Calculated properties

formula, symmetry, system, functional, remark, formation energy [eV per atom]
Ti3NbNi4, I4mm, -, DFT (PBEsol), -, -0.30
TiNbMo2N4, P-6m2, -, DFT (r2SCAN), -, -0.99
Sb3As5Se12, Pm, -, PBEsol+D3, doubtful: it includes the strain energy of another functional's geometry, -0.12
RaCoN3, C2/m, -, DFT (PBEsol), -, -0.38
Mo3S2Se3Te, Cm, -, r2SCAN+D3(BJ)-ATM+SOC, -, -0.76
CaS2O6, R3, -, DFT (LDA), doubtful: it includes the strain energy of another functional's geometry, -2.04
La3GaO, P4/mmm, -, MACE-MPA-0 (machine-learned potential), doubtful: it relaxed to a cell whose proportions differ from the given one's by over 8%, -1.39
NaLiNb2Se4, P-3m1, -, DFT (PBEsol), -, -1.10
Mg2InSbO6, R3, -, MS2, doubtful: it includes the strain energy of another functional's geometry, -2.23
SrAgCrTe3, P21/m, -, DFT (PBEsol), -, -0.60
ordered InP0.75As0.25, I212121, -, r2SCAN+SOC, doubtful: it includes the strain energy of another functional's geometry, -0.38
BaCu2P4, Fddd, -, DFT (r2SCAN), -, -0.58
Cs3AgF4, Immm, -, DFT (PBEsol), -, -2.21
TaTe5, Cmcm, "2D form, 1-layer slab", PET-OMat-S (machine-learned potential), doubtful: it includes the strain energy of another functional's geometry, -0.18
Lu3NiAl3Ge2, P-62m, -, DFT (PBEsol), -, -0.76
Zr6RuTeSe, P-6, -, rSCAN, doubtful: it includes the strain energy of another functional's geometry, -0.75
MgCd2SSe2, Immm, -, PET-OMat-S (machine-learned potential), -, -0.73
Ta5MoN6, P-6, -, DFT (r2SCAN), -, -1.15
MgCd3SSe3, Pm, -, PET-OMAD-S (machine-learned potential), -, -0.74
Zr3Pt2NiGe3, Imm2, -, DFT (LDA), doubtful: it includes the strain energy of another functional's geometry, -0.96
FePt2, P-62m, -, DFT (r2SCAN), -, -0.28
LuAlLa6O2, Pmma, -, hybrid DFT (HSE06), doubtful: it includes the strain energy of another functional's geometry, -1.26
CuZnCdInS4, I-4, -, DFT (LDA), doubtful: it includes the strain energy of another functional's geometry, -0.68
LaSnO, P4/nmm, -, MACE-MPA-0 (machine-learned potential), -, -2.31